When the aqueous half-reaction [IrCl4(H2O)2] + e⁻ ⇌ [IrCl4(H2O)2]⁻ is calculated with LC-ωPBE-D3(BJ)/SMD//B3LYP-D4 with no outer waters and a literature proton hydration energy (remark: the same calculation in ωB97M-V/SMD missed its lab check; the method's mean absolute error on like measurements is 0.44 V), the standard reduction potential E° versus the standard hydrogen electrode is 1.48 V.

We ran PBE0-D3(BJ)/SMD//B3LYP-D4 with no outer waters and a literature proton hydration energy on the aqueous half-reaction [Cu(CO3)(H2O)4] + e⁻ ⇌ [Cu(CO3)(H2O)2]⁻ + 2 H2O (ligand, in any protonation state: carbonate) (remark: the same calculation in ωB97M-V/SMD missed its lab check; the method's mean absolute error on like measurements is 0.38 V) and found that its standard reduction potential E° versus the standard hydrogen electrode is -0.03 V.